Hf2Ti4SiGeO16 (Immm, #71) by SevenNet-0 (machine-learned potential) -> compression modulus 203 GPa
Mg4Pt5Cu (P4/mmm) by MACE-MPA-0 (machine-learned potential) -> compression modulus 128 GPa
Ti5Co4Cu (P4/mmm) by GGA-PBEsol -> compression modulus 163 GPa
HfZrO (P3m1, #156) by MACE-MPA-0 (machine-learned potential) -> compression modulus 178 GPa